Calculated properties

compound & symmetry & case & theory & result \\
\hline
NiCuZn2 & Pmmm & (010) biaxial strain, ε = +1.2% & PET-OMat-S (machine-learned potential) & E_strain 0.732 meV/atom; half-trace of the in-plane stress tensor (compression negative) 0.919 GPa \\
BAl5N5P & P3m1 & uniaxial [0001] strain of +0.8% & PET-OMat-S (machine-learned potential) & E_strain 0.767 meV/atom; uniaxial stress (tension positive) 2.728 GPa \\
Pb3ZrTi2O9 & Pmm2 & +2% biaxial strain in the (001) plane & r²SCAN & E_strain 5.460 meV/atom; half-trace of the in-plane stress tensor (compression negative) 3.417 GPa \\
bismuth antimonate (BiSbO4) & Cmmm & uniaxial [001] strain of +0.8% & CHGNet 0.3.0 (machine-learned potential) & E_strain 0.392 meV/atom; uniaxial stress (tension positive) 1.278 GPa \\